Formula & Symmetry & Theory & Lowest photon energy with direct absorption coefficient α_dir ≥ 1 μm⁻¹ [eV] & Theoretical absorption onset relative to the band gap [eV] & Lowest photon energy with direct absorption coefficient α_dir ≥ 10 μm⁻¹ [eV] & Direct absorption coefficient at 589 nm [per μm] & Theoretical maximum power conversion efficiency of a 0.5 μm thick solar cell from direct absorption [%] \\
\hline
SrHgCd2F8 & Pmmm & r2SCAN shifted to the HSE06 gap & 5.32 & 0.81 & 5.86 & 0.00 & 0.0 \\
monoclinic EuYbI4 & #10 & r2SCAN+rVV10 shifted to the HSE06 gap & 2.83 & 0.05 & 3.37 & 0.00 & 6.5 \\
monoclinic Sn2P2O7 & #15 & r2SCAN+rVV10 shifted to the HSE06 gap & 3.39 & 0.00 & 3.53 & 0.00 & 1.8 \\
rhombohedral CsBiBe2Br8 & #148 & r2SCAN+rVV10 shifted to the HSE06 gap & 3.80 & 0.07 & 3.81 & 0.00 & 0.3 \\
orthorhombic Sr6Br5Cl7 & #38 & r2SCAN+rVV10 shifted to the HSE06 gap & 6.35 & 0.23 & 7.04 & 0.00 & 0.0 \\
C2H6CsF2Ga & C2/c & r2SCAN+rVV10 shifted to the HSE06 gap & 6.12 & 0.03 & 7.51 & 0.00 & 0.0 \\
YCmV2O8 & I-4m2 & r2SCAN shifted to the HSE06 gap & 4.36 & 0.32 & 4.87 & 0.00 & 0.0 \\
rhombohedral Na3EuF6 & #148 & r2SCAN shifted to the HSE06 gap & 7.11 & 1.88 & 8.51 & 0.00 & 0.0 \\